According to HSE06, Pt on Ge's site in diamond-cubic Ge (space group Fd-3m) (in its lowest form at each charge) (remark: the spin is unsure) has a lowest principal value of the elastic dipole (positive if it expands the crystal) (charge -1, Fermi level at the valence band top) of -6.5 eV, a middle principal value of the elastic dipole (positive if it expands the crystal) (charge -1, Fermi level at the valence band top) of -1.4 eV and a highest principal value of the elastic dipole (positive if it expands the crystal) (charge -1, Fermi level at the valence band top) of 7.2 eV.
According to HSE06, a Si atom occupying a B lattice site adjacent to a Si atom occupying a B lattice site in cubic boron arsenide (ground-state configuration in each charge state) (remark: the pair may not be bound; not checked against measurements) has a lowest principal value of the elastic dipole (positive if it expands the crystal) (charge +2, Fermi level at the valence band top) of 24.6 eV, a middle principal value of the elastic dipole (positive if it expands the crystal) (charge +2, Fermi level at the valence band top) of 26.2 eV and a highest principal value of the elastic dipole (positive if it expands the crystal) (charge +2, Fermi level at the valence band top) of 26.2 eV.